compound & symmetry & case & functional & result \\
\hline
CaSn(CO$_{3}$)$_{2}$ & P$\bar{1}$, no. 2 & - & r2SCAN & formation energy -1.9 eV per atom \\
TaNb$_{2}$N$_{5}$ & Cmc2$_{1}$, no. 36 & (1 1 0) surface plane & r2SCAN & surface energy γ 1.1 J/m² \\
HgSn$_{8}$ & R$\bar{3}$m, no. 166 & - & r²SCAN+rVV10 & density ρ 5.85 g/cm³; decomposition energy ΔE$_{d}$ (compound minus competing phases) 57 meV/atom; cohesive energy of the solid 3.11 eV per atom; density of states at the Fermi energy 0.02 per eV per atom \\
Cs$_{2}$TlMnBr$_{3}$Cl$_{3}$ & I4/mmm, no. 139 & - & HSE06 & calculated band gap E$_{g}$ 0.7 eV \\